{"compound": "Co(CH2CHCH2)(CO)3 + Al(CH3)2Cl → CoCl(CO)3 + Al(CH2CHCH2)(CH3)2 (gas-phase ligand exchange)", "method": "collision-limit rate theory on CCSD(T)//ωB97X-D3(BJ)", "remark": "not checked against measurements; no saddle was found, and the real rate may be far lower; a large T1 diagnostic; needs a change of spin, so may be far slower", "log10 of an upper bound on the rate constant in cm³ molecule⁻¹ s⁻¹ (100 °C, triplet path, high-pressure limit)": -30.2, "log10 of an upper bound on the rate constant in cm³ molecule⁻¹ s⁻¹ (200 °C, triplet path, high-pressure limit)": -25.3, "log10 of an upper bound on the rate constant in cm³ molecule⁻¹ s⁻¹ (300 °C, triplet path, high-pressure limit)": -22.1, "log10 of an upper bound on the rate constant in cm³ molecule⁻¹ s⁻¹ (400 °C, triplet path, high-pressure limit)": -19.8}
{"compound": "the gas-phase ligand exchange RhCl(PF3)2 + SiH3N(CH3)2 → Rh(N(CH3)2)(PF3)2 + SiH3Cl", "method": "collision-limit rate theory on PW6B95-D3(BJ)//ωB97X-D3(BJ)", "remark": "not checked against measurements; no saddle was found, and the real rate may be far lower", "log10 of an upper bound on the rate constant in cm³ molecule⁻¹ s⁻¹ (100 °C, high-pressure limit)": -14.0, "log10 of an upper bound on the rate constant in cm³ molecule⁻¹ s⁻¹ (200 °C, high-pressure limit)": -13.3, "log10 of an upper bound on the rate constant in cm³ molecule⁻¹ s⁻¹ (300 °C, high-pressure limit)": -12.8, "log10 of an upper bound on the rate constant in cm³ molecule⁻¹ s⁻¹ (400 °C, high-pressure limit)": -12.4}
{"compound": "the gas-phase ligand exchange CoCp2 + AlCl3 → CoCpCl + AlCpCl2", "method": "collision-limit rate theory on PW6B95-D3(BJ)//ωB97X-D3(BJ)", "remark": "not checked against measurements; no saddle was found, and the real rate may be far lower; needs a change of spin, so may be far slower", "log10 of an upper bound on the rate constant in cm³ molecule⁻¹ s⁻¹ (100 °C, quartet path, high-pressure limit)": -14.0, "log10 of an upper bound on the rate constant in cm³ molecule⁻¹ s⁻¹ (200 °C, quartet path, high-pressure limit)": -12.6, "log10 of an upper bound on the rate constant in cm³ molecule⁻¹ s⁻¹ (300 °C, quartet path, high-pressure limit)": -11.7, "log10 of an upper bound on the rate constant in cm³ molecule⁻¹ s⁻¹ (400 °C, quartet path, high-pressure limit)": -11.1}
{"compound": "gas-phase oxidative addition Ru(PhEt) + Si2H6 → Ru(PhEt)(SiH3)2", "system": "PhEt: ethylbenzene", "method": "collision theory for hard spheres 5 Å across", "remark": "not checked against measurements; no saddle was found, and the real rate may be far lower; may be far slower at low pressure", "log10 of an upper bound on the rate constant in cm³ molecule⁻¹ s⁻¹ (100 °C, high-pressure limit)": -9.5, "log10 of an upper bound on the rate constant in cm³ molecule⁻¹ s⁻¹ (200 °C, high-pressure limit)": -9.4, "log10 of an upper bound on the rate constant in cm³ molecule⁻¹ s⁻¹ (300 °C, high-pressure limit)": -9.4, "log10 of an upper bound on the rate constant in cm³ molecule⁻¹ s⁻¹ (400 °C, high-pressure limit)": -9.4}
{"compound": "gas-phase reaction Hf(N(CH3)2)4 + SiH(NH2)3 → HfH(N(CH3)2)3 + Si(NH2)3(N(CH3)2)", "system": "second reactant: a molecular model of a hydride on nitride; surface modeled: silicon nitride", "method": "collision-limit rate theory on ωB97M-V//ωB97X-D3(BJ)", "remark": "not checked against measurements; no saddle was found, and the real rate may be far lower", "log10 of an upper bound on the rate constant in cm³ molecule⁻¹ s⁻¹ (100 °C, high-pressure limit)": -13.2, "log10 of an upper bound on the rate constant in cm³ molecule⁻¹ s⁻¹ (200 °C, high-pressure limit)": -12.4, "log10 of an upper bound on the rate constant in cm³ molecule⁻¹ s⁻¹ (300 °C, high-pressure limit)": -11.9, "log10 of an upper bound on the rate constant in cm³ molecule⁻¹ s⁻¹ (400 °C, high-pressure limit)": -11.5}
{"compound": "insertion Al(CH3)2Cl(g) + SiCl2(g) → Al(SiCl3)(CH3)2(g)", "method": "collision-limit rate theory on CCSD(T)//ωB97X-D3(BJ)", "remark": "the same calculation in ωB97M-V missed its lab check on rates; no saddle was found, and the real rate may be far lower; may be far slower at low pressure", "log10 of an upper bound on the rate constant in cm³ molecule⁻¹ s⁻¹ (100 °C, high-pressure limit)": -9.5, "log10 of an upper bound on the rate constant in cm³ molecule⁻¹ s⁻¹ (200 °C, high-pressure limit)": -9.4, "log10 of an upper bound on the rate constant in cm³ molecule⁻¹ s⁻¹ (300 °C, high-pressure limit)": -9.5, "log10 of an upper bound on the rate constant in cm³ molecule⁻¹ s⁻¹ (400 °C, high-pressure limit)": -9.7}
{"compound": "InCl3 + Zn(C2H5)2 → In(C2H5)Cl2 + Zn(C2H5)Cl (gas-phase ligand exchange)", "method": "collision theory for hard spheres 5 Å across", "remark": "not checked against measurements; no saddle was found, and the real rate may be far lower", "log10 of an upper bound on the rate constant in cm³ molecule⁻¹ s⁻¹ (100 °C, high-pressure limit)": -9.6, "log10 of an upper bound on the rate constant in cm³ molecule⁻¹ s⁻¹ (200 °C, high-pressure limit)": -9.6, "log10 of an upper bound on the rate constant in cm³ molecule⁻¹ s⁻¹ (300 °C, high-pressure limit)": -9.5, "log10 of an upper bound on the rate constant in cm³ molecule⁻¹ s⁻¹ (400 °C, high-pressure limit)": -9.5}